First-principles data

* beta-gallium sesquioxide [C2/m, #12], defect pair of an oxygen monovacancy and oxygen-site sulfur (V_O–S_O), charge +1, spin 1/2, on the O site with 3 Ga at a mean 1.91 Å and the O site with 3 Ga at a mean 1.91 Å, about C1 symmetry, nucleus: Ga with 5 O at 1.90 to 2.02 Å, 3.54 Å from the atom with the most spin: DD-PBE0 on HSE06 geometries (remark: this charge is never the stable one) C_Q(⁶⁹Ga) 27.9 MHz, atomic spin population (Voronoi partitioning) 0.058 electrons
* gallium mononitride, defect pair of gallium-site manganese and nitrogen-site arsenic (Mn_Ga–As_N), charge +1, spin 3/2, about Cs symmetry, nucleus: Ga with 4 N at 1.91 to 1.97 Å, 2.84 Å from the atom with the most spin, mean of 2 alike: r2SCAN on HSE06 geometries C_Q(⁶⁹Ga) -15.0 MHz, atomic spin population (Voronoi partitioning) 0.005 electrons